Simulation summary

According to optB88-vdW//r²SCAN+rVV10, the reaction F* + Hf(NEtMe)4 → NEtMe* + HfF(NEtMe)3 (Hf(NEtMe)4 = tetrakis(ethylmethylamido)hafnium) on a-Al₂O₃ (F coverage: 7.2 nm⁻²) (2.22 nm² cell) (remark: r2SCAN+rVV10 missed its lab check on barriers; a lower path may exist; one patch of a glass that a learned potential made; the saddle may be that of another motion; the slab has a lower form) has a ΔE‡ relative to the separated reactants of -0.50 eV.